Ni4Zn8In (I4/mmm)
functional: r2SCAN
nearest neighbours (Ni–Zn): 2.45 Å
nearest neighbours (Zn–In): 2.79 Å

NiTbBC (P4/nmm, no. 129)
functional: r2SCAN
nearest neighbours (B–C): 1.49 Å
nearest neighbours (Ni–B): 2.09 Å
nearest neighbours (Tb–C): 2.45 Å